formula	symmetry	system	theory	remark	result	experimental value
pristine Cu(111)	-	C atom (bonded to O and 2 C; one of 2 alike) of intact adsorbed acetylacetone (enol), coverage 1.14 per nm²	r2SCAN on r2SCAN+rVV10 geometries	-	C Bader charge (ground state) 0.77 e; C Bader charge (core-hole state, incl. hole charge) -0.41 e; increase in the adsorbate's Bader electron population with the core hole (an overestimate of the charge transfer) 1.01; highest minus lowest initial-state C 1s core-level shift (CLS) among like atoms 0.07 eV	-
diamond cubic Si	Fd-3m	Au on Si's site, in its lowest form at each charge	r2SCAN	the spin is unsure	(+/0) CTL above the VBM 0.17 eV; linear pressure coefficient of ε(+1/0) − E_VBM -1 meV/GPa; rate of change with pressure of E_C − E_T for the (+1/0) level -17 meV/GPa	Si (Fd-3m): defect level above the valence band 0.35 eV (for Au, donor)